First-principles data

r2SCAN+rVV10 predicts that the (130) surface of ScPtAl (Cmcm) has a surface energy of 1.67 J/m².